Nb on Mo's site beside C on S's site in free-standing monolayer 2H-MoS2
functional: HSE06
remark: such sites, shapes and spins missed their lab check
Bader charge of the Nb atom in charge state -1: 1.74 e
shortest C–Mo interatomic distance at charge -1: 2.00 Å
Bader charge of the C atom in charge state -1: -0.93 e
net spin magnetic moment (q = -2): 1 μB
shortest Nb–C interatomic distance at charge -2: 2.09 Å
Bader charge of the Nb atom in charge state -2: 1.74 e

BiSbTe$_{3}$ (P2/m), substitutional Nb on the Bi site, chemically ordered alloy
functional: r²SCAN+rVV10
niobium Bader net charge at a total defect charge of +2: 1.42 e
niobium Bader net charge at a total defect charge of +1: 1.33 e
niobium Bader net charge at a total defect charge of 0: 1.22 e
niobium Bader net charge at a total defect charge of -1: 1.08 e

ordered In$_{0.25}$Al$_{0.75}$P (P-43m), substitutional Nb on the In site, chemically ordered alloy
functional: r2SCAN
niobium Bader net charge at a total defect charge of +2: 1.63 e
niobium Bader net charge at a total defect charge of +1: 1.51 e
niobium Bader net charge at a total defect charge of 0: 1.34 e